Task: estimate the r²SCAN with spin–orbit coupling result for TaCoSi (Pnma) (at the r2SCAN equilibrium geometry, lattice constants ordered b < a < c).
Answer: ⟨vF⟩ 2.26 ×10⁵ m/s

Task: estimate the LAK result for FeB-type YNi (relaxed using the r2SCAN functional, b the shortest axis and a the longest).
Answer: ⟨vF⟩ 3.97 ×10⁵ m/s

Task: estimate the LAK result for LaIr3Ge2 (P6/mmm) (r2SCAN structure).
Answer: ⟨vF⟩ 8.74 ×10⁵ m/s

Q: What does r²SCAN with spin–orbit coupling give for CaCu5-type YCu5 (P6/mmm) (r2SCAN structure)?
A: The ⟨vF⟩ is 7.08 ×10⁵ m/s.

Q: What does r²SCAN with spin–orbit coupling give for KNi2In9 (P6/mmm) (at the r2SCAN equilibrium geometry)?
A: The ⟨vF⟩ is 7.21 ×10⁵ m/s.

Task: estimate the PBEsol result for Ca7Tl3N2 (Cmmm) (r²SCAN meta-GGA geometry, axes labelled b, a, c from longest to shortest).
Answer: ⟨vF⟩ 4.55 ×10⁵ m/s

Task: estimate the PBEsol result for Ti2InN MAX phase (at the r2SCAN equilibrium geometry).
Answer: ⟨vF⟩ 3.69 ×10⁵ m/s

Task: estimate the LAK result for β-palladium monohydride (at the r2SCAN equilibrium geometry) (remark: the lattice has imaginary phonons at 295 K in one or more functionals).
Answer: ⟨vF⟩ 8.42 ×10⁵ m/s